[DFT (PBE)] Ti2SSe3, sheet, -1.5% uniaxial strain in its plane, at right angles to a shortest lattice vector (remark: doubtful): density of states within about 0.2 eV of the Fermi level = 0.271 states/eV per atom
[DFT (PBEsol)] tetragonal Be4 Hg1 Te5 (I-4m2): volume = 24.3 Å³/atom